DFT results

Calculations on Cs2Mo3As3 [P-6m2, #187] with r2SCAN+rVV10 yield a formation energy from the elements of -0.4 eV per atom.
Calculations on ScTiTaO6 [C2/m, #12] with PBEsol yield a formation energy from the elements of -3.2 eV per atom.
With r2SCAN, we obtain for Mg2Ir5GaB2 [P4/mbm, #127] a formation energy from the elements of -0.6 eV per atom.
Calculations on KAlGe2O6 [P-31m, #162] with HSE06+D3 yield a formation energy from the elements of -2.2 eV per atom.
Calculations on Na3NbS4 [I-42m, #121] with r2SCAN yield a formation energy from the elements of -1.3 eV per atom.
With PBE, we obtain for YCuOTe [P4/nmm, #129] a formation energy from the elements of -1.8 eV per atom.
With r2SCAN, we obtain for Rb2NbO3F [Cm, #8] a formation energy from the elements of -2.8 eV per atom.
With HSE06, we obtain for pyrochlore Pb2Ta2O7 [Fd-3m] a formation energy from the elements of -2.3 eV per atom.